Computed values

3C-carborundum (F-43m), tantalum incorporated on the carbon sublattice (Ta_C), q = +3, Ta relaxed off-site to a vacancy–interstitial-like geometry, no electron–phonon scattering, defect density 1e20 cm⁻³ | PBEsol (partly with r2SCAN force constants) + T-matrix and Boltzmann transport (remark: the same calculation in r2SCAN missed its lab check on dopants that give free carriers; may not be converged in the phonon mesh) | phonon thermal conductivity at room temperature with the defect's mass mismatch but unchanged force constants: 157 W/(m·K)